Simulation summary

Calculations on V<sub>4</sub>GeC<sub>2</sub>P [P-6m2] with r²SCAN yield a reflectance (450 nm) of 44 %, a reflectance (550 nm) of 50 %, a reflectance (633 nm) of 53 % and a reflectance (650 nm) of 54 %.